Calculated properties

fully oxygen-covered TiN(111), with the O adatoms extending the N sublattice and a third of them carrying H, C atom (in C11H24HfN3, which has no bond to the surface; bonded to 3 H and N; one of 6 alike) of reacted HfCp(NMe2)3 (turned into C11H24HfN3 (with H from the slab, with no bond to the surface)), 0.62 nm⁻² coverage | r2SCAN ΔSCF on r2SCAN+rVV10 geometries (remark: not checked against measurements; an idealized termination; other products may be lower) | initial-state part of the C 1s shift (relative to C bonded to 3 H and N in gaseous HfCp(NMe2)3, after adding the adsorbate-free surface's work function) 1.41 eV
HfO2(-111) (monoclinic, hydroxylated, 2.3 terminal OH nm⁻² + 2.3 bridging OH nm⁻²), C atom (in C3NiO3; bonded to O and Ni; one of 2 alike) of the adsorbed product of the step Ni(CO)4 → Ni(CO)3* + CO, 0.76 nm⁻² coverage | r2SCAN ΔSCF on r2SCAN+rVV10 geometries (remark: not checked against measurements; the product may have lower forms) | C 1s CLS, initial-state component, relative to C bonded to O and Ni in Ni(CO)4(g) -0.42 eV
(0001) face of hexagonal-phase La2O3 after hydroxylation, with OH at an areal density of 10.0 nm⁻², C atom (in C5H7O2; bonded to O and 2 C; one of 2 alike) of reacted acetylacetone (enol) (split into C5H7O2 (on La) and H (on O)), 0.83 nm⁻² coverage | r2SCAN ΔSCF on r2SCAN+rVV10 geometries (remark: not checked against measurements; one of several forms of this termination; the surface is metastable, as it has a lower form; other products may be lower) | initial-state part of the C 1s shift (relative to C bonded to O and 2 C in gaseous Hacac, C-O 1.25 Å, C-C 1.43 to 1.50 Å) -0.73 eV
H/Ru(0001) (1 ML, fcc hollow), C atom (in C12H33HfN4, which has no bond to the surface; bonded to 3 H and C; one of 4 alike) of reacted Hf(NEtMe)4 (turned into C12H33HfN4 (with H from the slab, with no bond to the surface)), 0.63 nm⁻² coverage | r2SCAN ΔSCF on r2SCAN+rVV10 geometries (remark: not checked against measurements; other products may be lower) | initial-state part of the C 1s shift (relative to C bonded to 3 H and C in gaseous Hf(NEtMe)4, after adding the adsorbate-free surface's work function) 1.84 eV